Simulation summary

monoclinic ZrO2 [P21/c], Ge on Zr's site next to Nb on Zr's site, charge 0, spin 1/2, about C1 symmetry, nucleus: Zr with 7 O at 2.05 to 2.28 Å, 3.65 Å from the atom with the most spin
functional: r²SCAN on HSE06 geometries
remark: not checked against measurements; this charge is never the stable one
⁹¹Zr nuclear quadrupole coupling constant (NQCC): -19.9 MHz